{"formula": "α-quartz SiO₂(0001) with a geminal silanol density of 9.7 × 10^14 OH/cm²", "case": "etch step (*O)2SiF2 + HF(g) + H2O(g) → (*O)SiF3 + *OH + H2O(g) (HF breaking the Si-O back bond, with H2O as the proton's relay), in-plane supercell area: 1.44 nm2", "xc": "rev-vdW-DF2//r2SCAN+rVV10", "remark": "r2SCAN+rVV10 missed its lab check on barriers; a better way to the gas may need less; a higher saddle may lie on the way; a lower path may exist; the saddle covers only a later part of the step", "overall barrier (largest rise from any state to a later one, desorption included) [eV]": 1.37}
{"formula": "inward diffusion of O at the Co/Si-terminated CoSi(100) surface", "case": "1.3 O atoms/nm², from its most stable site up to 2.15 Å deep to that 2.15 to 4.3 Å deep", "xc": "r2SCAN+rVV10 on rescaled rev-vdW-DF2 geometries", "remark": "not checked against measurements; the slab may have a lower magnetic state; a lower route may have been missed", "overall barrier (without zero-point energy) [eV]": 1.63}
{"formula": "outward diffusion of C at the Si-terminated NiSi2(111) surface", "case": "2.0 C atoms/nm², from its most stable site up to 2.58 Å deep to that on the surface", "xc": "r2SCAN+rVV10 on rescaled rev-vdW-DF2 geometries", "remark": "not checked against measurements", "overall barrier (without zero-point energy) [eV]": 0.40}
{"formula": "chlorinated rutile TiO2(110), with 2.6 terminal Cl and 2.6 bridging Cl per nm²", "case": "etch step *TiCl2 + *O + HF(g) + H2O(g) → *TiCl2-F + *O-H + H2O(g) (HF splitting its H-F bond over TiCl2 and O, with H2O as the proton's relay), at a site where one Ti atom starts bonded to O at 1.83, O at 1.84, O at 1.96, O at 2.01, Cl at 2.47, Cl at 2.50 Å, 1.15 nm² cell", "xc": "rev-vdW-DF2//r2SCAN+rVV10", "remark": "not checked against measurements; a barrierless path may exist; a higher saddle may lie on the way; includes the strain of a crowded layer; other bonds change too; sensitive to the slab's thickness; the barrier may be largely the molecule's release from another site; the saddle covers only a later part of the step", "overall barrier (largest rise from any state to a later one, desorption included) [eV]": 1.48}
{"formula": "diffusion of subsurface H toward the Cu(110) surface", "case": "1.8 × 10¹⁴ H atoms/cm², migration from the most favorable site 2.15–4.3 Å deep to the most favorable one no deeper than 2.15 Å", "xc": "rev-vdW-DF2", "overall barrier (without zero-point energy) [eV]": 0.33, "zero-point correction to the barrier [eV]": 0.05, "rate prefactor (300 °C) [s⁻¹]": 7.2e+12}
{"formula": "W(110) with a terrace Br coverage of 0.9 nm⁻²", "case": "etch step *W + *Br → WBr(g) (the W is an adatom, and takes Br from the terrace), in-plane supercell area: 1.13 nm2", "xc": "RPBE//r2SCAN+rVV10", "remark": "not checked against measurements; a higher saddle may lie on the way; the open-shell product is less sure", "overall barrier (largest rise from any state to a later one, desorption included) [eV]": 6.17}
{"formula": "hydroxylated m-HfO₂(1̄11) with 2.3 terminal and 2.3 bridging OH/nm²", "case": "etch step *Hf + *OH + HF(g) + H2O(g) → *Hf-F + H2O(g) + H2O(g) (HF turning OH into H2O, with H2O as the proton's relay), in-plane supercell area: 1.31 nm2", "xc": "ωB97M-V//r2SCAN+rVV10", "remark": "not checked against measurements; a better way to the gas may need less; no saddle was found; the barrier from the intact adsorbed state is unknown", "overall barrier (largest rise from any state to a later one, desorption included) [eV]": 2.49}
{"formula": "diffusion of subsurface C toward the Mo(110) surface", "case": "C_sub → C_ads at 1.8 atoms nm⁻², minimum-energy sites, subsurface site taken within the first 2.15 Å", "xc": "rev-vdW-DF2", "overall barrier (without zero-point energy) [eV]": 1.03, "zero-point correction to the barrier [eV]": -0.04, "rate prefactor (300 °C) [s⁻¹]": 9.2e+12}
{"formula": "diffusion of subsurface N toward the Ru(0001) surface", "case": "N coverage 10.5 nm⁻² (6 per cell), least strongly bound atom, lowest-energy site at depth 2.15–4.3 Å → lowest-energy subsurface site at depth ≤ 2.15 Å, others stay on the surface", "xc": "rev-vdW-DF2", "remark": "not checked against measurements", "overall barrier (without zero-point energy) [eV]": 1.15, "zero-point correction to the barrier [eV]": 0, "rate prefactor (300 °C) [s⁻¹]": 5.9e+12}
{"formula": "diffusion of subsurface H toward the Si-terminated Mo₃Si(110) surface", "case": "H_sub → H_ads at 1.5 atoms nm⁻², minimum-energy sites, subsurface site taken within the first 2.15 Å", "xc": "BEEF-vdW on rescaled rev-vdW-DF2 geometries", "remark": "not checked against measurements", "overall barrier (without zero-point energy) [eV]": 0.13}
{"formula": "diffusion of subsurface O toward the Pd(111) surface", "case": "O_sub → O_ads at 1.7 atoms nm⁻², minimum-energy sites, subsurface site taken within the first 2.15 Å", "xc": "BEEF-vdW on rescaled rev-vdW-DF2 geometries", "overall barrier (without zero-point energy) [eV]": 0.26}
{"formula": "outward diffusion of O at the ferromagnetic Co(0001) surface", "case": "O_sub → O_ads at 2.1 atoms nm⁻², minimum-energy sites, subsurface site taken within the first 2.15 Å", "xc": "BEEF-vdW on rescaled rev-vdW-DF2 geometries", "overall barrier (without zero-point energy) [eV]": 0.00}
{"formula": "outward diffusion of N at the Si-terminated TaSi2(10-12) surface", "case": "1.0 N atoms/nm², from its most stable site up to 2.15 Å deep to that on the surface", "xc": "rev-vdW-DF2", "remark": "not checked against measurements", "overall barrier (without zero-point energy) [eV]": 0.52, "zero-point correction to the barrier [eV]": -0.03, "rate prefactor (300 °C) [s⁻¹]": 8.5e+12}
{"formula": "Si(100)-(2×1), OH + H on every dimer, non-alternating (all OH on the same side of the dimer row)", "case": "reaction O-H* + SiH2(NEt2)2 → O-SiH2(NEt2)* + HNEt2 (first ligand exchange), 1.18 nm² simulation cell", "xc": "ωB97M-V//r2SCAN+rVV10", "remark": "r2SCAN+rVV10 missed its lab check on barriers", "overall barrier (largest rise from any state to a later one, desorption included) [eV]": 0.54}
{"formula": "H-covered Si(001)-2×1", "case": "reaction Cl(g) + H* → HCl(g) (abstraction by a radical) at a surface Ge atom next to Si, 2.36 nm² cell", "xc": "RPBE//r2SCAN+rVV10", "remark": "r2SCAN+rVV10 missed its lab check on barriers; no saddle was found", "overall barrier (largest rise from any state to a later one, desorption included) [eV]": 0.00}
{"formula": "hydroxylated hexagonal La₂O₃(0001) at a coverage of 10.0 OH per nm²", "case": "reaction O-H* + Hf(NEtMe)4 → O-Hf(NEtMe)3* + HNEtMe (first ligand exchange), 1.20 nm² simulation cell", "xc": "r2SCAN+rVV10", "remark": "this method missed its lab check on barriers", "overall barrier (largest rise from any state to a later one, desorption included) [eV]": 0.43}